Calculated properties

| formula | space group | system | functional | remark | result |
|---|---|---|---|---|---|
| Sr2IrSnN2 | Pmmm | - | GGA-PBEsol | - | electronic density of states near the Fermi level (within about 0.2 eV) 0.248 states/eV per atom; VRH shear modulus G 47.93 GPa; Young's modulus (Voigt–Reuss–Hill average) 121.5 GPa; direction-averaged ωp 4.280 eV; direction-averaged resistivity scaling figure of merit (ρ0λ) 20.34 10⁻¹⁶ Ω m²; Poisson's ratio (Hill) 0.268 |
| ordered Ti2Se0.5S0.5 | P-6m2 | - | r2SCAN meta-GGA | doubtful: the average over energy may be far from the value at the Fermi level itself, and can even change the other way | electronic density of states near the Fermi level (within about 0.2 eV) 0.633 states/eV per atom |
| Rb2MoCl4Br2 | I4/mmm | - | GGA-PBEsol | - | electronic density of states near the Fermi level (within about 0.2 eV) 0.614 states/eV per atom; near-EF spin polarization 100 %; VRH shear modulus G 6.43 GPa; Young's modulus (Voigt–Reuss–Hill average) 16.65 GPa; elastic modulus C11 24.09 GPa; elastic modulus C12 6.73 GPa |
| Sr2Cu2InSi | P4mm | on the lattice of Sr2Ir2InSi | GGA-PBEsol | - | electronic density of states near the Fermi level (within about 0.2 eV) 0.540 states/eV per atom; direction-averaged ωp 4.042 eV; bare in-plane plasma frequency ωp,ab 4.697 eV; c-axis Drude plasma frequency 2.211 eV; direction-averaged resistivity scaling figure of merit (ρ0λ) 15.99 10⁻¹⁶ Ω m²; resistivity–mean free path product in the basal plane 11.90 10⁻¹⁶ Ω m² |
| HfRuCoZn | F-43m | - | GGA-PBEsol | - | electronic density of states near the Fermi level (within about 0.2 eV) 1.008 states/eV per atom; average Fermi velocity 2.769 10⁵ m/s; VRH shear modulus G 70.07 GPa; Young's modulus (Voigt–Reuss–Hill average) 187.6 GPa; elastic modulus C11 262.0 GPa; elastic modulus C12 159.0 GPa |
| ZnLaAg2 | R-3m | in the MgLaAg2 lattice | SCAN+rVV10 | - | electronic density of states near the Fermi level (within about 0.2 eV) 0.717 states/eV per atom; average Fermi velocity 5.140 10⁵ m/s |
| ScTiAg8 | P4/m | - | r2SCAN+SOC | - | electronic density of states near the Fermi level (within about 0.2 eV) 0.289 states/eV per atom |
| hexagonal ZrO | P-62m | +3.6% shear strain between [0001] and [1-100] | DFT-LDA | - | electronic density of states near the Fermi level (within about 0.2 eV) 0.063 states/eV per atom; strain energy per atom 7.568 meV/atom; shear stress τ 5.439 GPa |